First-principles data

clean (100) surface of silicon with p(2×2) ordering of buckled dimers, O atom (bonded to H and O, and to Si of the surface) of intact adsorbed H2O2, surface concentration Γ = 0.85 nm⁻²; r²SCAN ΔSCF on r²SCAN+rVV10 geometries (remark: not checked against measurements; at best metastable, as a reacted form is lower); initial-state part of the O 1s shift (relative to O bonded to H and O in gaseous H2O2): 3.00 eV
SiO2(101) (α-cristobalite, single SiOH: 4.9 nm⁻²), O atom (in C3H9O3Si; bonded to 2 O) of the adsorbed product of the step O-SiMe3* + O3 → O-SiMe2(OOOMe)* (earlier: SiMe3(NMe2) binds at O-H and loses NMe2 as HNMe2), surface concentration Γ = 0.61 nm⁻²; r²SCAN ΔSCF on r²SCAN+rVV10 geometries (remark: its lab check passed, but had no case like this; the product may have lower forms); initial-state part of the O 1s shift (relative to the substrate's own line): 3.60 eV
SiO2 on (001) silicon (model 3), O atom (bonded to 2 Si at 1.62 to 1.64 Å with an angle of 132°; 5.3 Å from the defect's centre; 1.6 Å into the amorphous SiO2 from the interface) at a regular Si-Si bond with added F (charge 0; spin moment 1 μB; 0.5 Å into the Si from the interface) in a stack; PBEsol ΔSCF on HSE06 geometries (remark: atoms' shifts narrowly missed their lab check; one small model of the interface; the passivant doesn't stay bonded at the defect; the named bond stays whole, and another breaks); initial-state part of the O 1s shift (relative to the same atom without the defect): -0.13 eV; final-state (screening) part of the O 1s shift (relative to the same atom without the defect): 0.05 eV
hydroxylated hexagonal La2O3(0001) (10.0 OH/nm²), surface O atom (bonded to H and 2 La, and to Hf of the adsorbate; donating an H bond to O; 0.1 Å above the adsorbate-free surface's top heavy atom; one of 2 alike) beside the adsorbed product of the step O-H* + HfCl4 → O-HfCl3* + HCl, surface concentration Γ = 0.83 nm⁻²; r²SCAN ΔSCF on r²SCAN+rVV10 geometries (remark: its lab check passed, but had no case like this; one of several forms of this termination; the surface is metastable, as it has a lower form; the substrate's O line converged slowly; the product may have lower forms); initial-state part of the O 1s shift (relative to the substrate's own line): 1.47 eV
amorphous HfO2 on amorphous SiO2, O atom (bonded to 3 Hf at 2.04 to 2.09 Å; 2.2 Å from the defect's centre; 5.2 Å into the amorphous HfO2 from the interface) at an O vacancy (charge +1; spin moment 1 μB; 5.5 Å into the amorphous HfO2 from the interface) in a stack; PBEsol ΔSCF on HSE06 geometries (remark: atoms' shifts narrowly missed their lab check; one small model of the interface); initial-state part of the O 1s shift (relative to the mean line inside the amorphous HfO2 without the defect): 0.23 eV; final-state (screening) part of the O 1s shift (relative to the mean line inside the amorphous HfO2 without the defect): -0.06 eV
SiO2 on Si0.75Ge0.25(001) strained to Si, O atom (bonded to 2 Si at 1.61 to 1.63 Å with an angle of 166°; 1.6 Å from the defect's centre; 0.4 Å into the amorphous SiO2 from the interface) at a Si dangling bond (backed by two Si and one O) (charge 0; spin moment 1 μB; 0.8 Å into the Si0.75Ge0.25 from the interface) in a stack; PBEsol ΔSCF on HSE06 geometries (remark: atoms' shifts narrowly missed their lab check; one small model of the interface; the alloy is an ordered stand-in); initial-state part of the O 1s shift (relative to the mean line inside the amorphous SiO2 without the defect): 0.11 eV; final-state (screening) part of the O 1s shift (relative to the mean line inside the amorphous SiO2 without the defect): -1.16 eV
bare β-Si3N4(0001), O atom (bonded to O, and to N of the surface) of intact adsorbed O2, coverage 0.67 per nm²; r²SCAN ΔSCF on r²SCAN+rVV10 geometries (remark: not checked against measurements; the surface is metastable, as it has a lower form; at best metastable, as a reacted form is lower); initial-state part of the O 1s shift (relative to O bonded to 2 H in gaseous H2O): 3.91 eV
clean surface of InGaZnO4 in the amorphous phase, surface O atom (bonded to Ga, and to Mo of the adsorbate; 0.2 Å below the adsorbate-free surface's top heavy atom) beside intact adsorbed MoF6, surface concentration Γ = 0.86 nm⁻²; r²SCAN ΔSCF on r²SCAN+rVV10 geometries (remark: its lab check passed, but had no case like this; one small patch, and a learned potential made the glass; partly dissociated, with a bond stretched by over 18%; a bond of the surface opens); initial-state part of the O 1s shift (relative to the substrate's own line): 1.97 eV